Computed values

a single Ta adatom on Ir(111) under 1.5% of biaxial compression by r2SCAN+rVV10 → dTS(ad–Ir), shortest, lowest-barrier hop 2.33 Å, vertical distance above the clean surface's outermost atom at the saddle of the minimum-barrier hop 1.86 Å, Bader charge at the transition state of the lowest-barrier hop 1.21 e, absolute Hirshfeld spin moment of the adatom at the saddle point of the easiest hop 0.00 μ_B